Calculated properties

compound & system & functional & remark & IR intensity per cell from the dynamic dipole normal to the surface [km/mol] \\
\hline
amorphous SiO2 with 4.1 OH per nm² & band of the C-H stretch of CH bonded to two C (5 modes per cell) at the reacting site after the step O-H* + SiPh(OMe)3 → O-SiPh(OMe)2* + MeOH, 1.5 nm² cell & rev-vdW-DF2 & not checked against measurements; one small patch, and a learned potential made the glass; the product may have lower forms & 1.6 \\